Calculated properties

Crystal & Space group & System & Method & Remark & Result \\
\hline
amorphous Ti0.7Mg0.3O1.7 on 4H-SiC & - & - & r2SCAN with hybrid band edges & a learned potential made the glass & valence band discontinuity (barrier for holes) 2.06 eV \\
NiS(10$\bar{1}$1) on HfS$_3$(001) & - & - & r2SCAN+rVV10 & this method failed a lab check: work of separation & work of interfacial separation 0.127 J/m² \\
Y$_5$Pb$_3$ & No. 193 & (10$\bar{1}$2)-oriented surface & r2SCAN & - & work function φ 3.62 eV \\
CuS$_2$(100) on PtSi(100) & - & - & r2SCAN+rVV10 & - & work of interfacial separation 1.49 J/m²; closest atomic contact across the interface 2.15 Å; contact potential difference Φ(CuS$_2$) − Φ(PtSi) 0.249 eV \\
LiF(100)/hexagonal CdS(10$\bar{1}$0) & - & - & r2SCAN+rVV10 with HSE06 band edges & - & hole barrier from LiF into CdS -3.65 eV; electron barrier from CdS into LiF 6.00 eV \\
GeSe(100)/trigonal SiO$_2$(01$\bar{1}$1) & - & - & r2SCAN+rVV10 with HSE06 band edges & - & hole barrier from GeSe into SiO$_2$ 3.84 eV; electron barrier from SiO$_2$ into GeSe -2.70 eV \\
Nb(110) on rhombohedral MoS$_2$(0001) & - & - & r2SCAN+rVV10 & this method failed a lab check: work of separation & work of interfacial separation 1.79 J/m² \\
single-layer α-In$_2$Se$_3$ (tetrahedral In down)/Cr(110) interface & - & - & r2SCAN+rVV10 with HSE06 band edges & the sheet didn't stay whole; this method failed a lab check: a barrier's change between two contacts, against spectra & electron barrier height 0.651 eV; hole barrier height 0.886 eV \\
Sc$_4$O$_4$Se$_3$ & No. 38 & - & r2SCAN & - & crystal density 4.75 g cm⁻³; signed distance to the hull of all other phases (positive above) 49 meV per atom; E$_{coh}$ per atom 6.07 eV atom⁻¹ \\
Lu$_3$Pd$_2$In$_3$ & No. 189 & - & r2SCAN & - & formation energy per atom -0.78 eV atom⁻¹ \\
TiW(111) [bcc (111)] on Bi$_2$Te$_3$(0001) & - & - & r2SCAN+rVV10 & this method failed a lab check: work of separation & work of interfacial separation 1.86 J/m² \\
Mo$_2$GaC(10$\bar{1}$2)/AuBr(001) interface & - & - & r2SCAN+rVV10 with HSE06 band edges & this method failed a lab check: a barrier's change between two metals on one substrate & electron barrier height 1.72 eV; hole barrier height 0.780 eV \\